DFT results

PET-OMat-S (machine-learned potential) gives the neutral vacancy in magnesium in No. 225 (27-atom supercell, referenced to the pure elements) a ΔE_f of 0.77 eV. Experimentally, Mg (hcp, P63/mmc) has a vacancy formation energy of 0.89 eV (one of two values listed).

RPBE+D3 gives a neutral Al-on-Sb antisite defect in Al3AsPSb in No. 8 (54-atom supercell, referenced to the pure elements) (remark: doubtful: it includes the strain energy of another functional's geometry) a ΔE_f of 2.25 eV.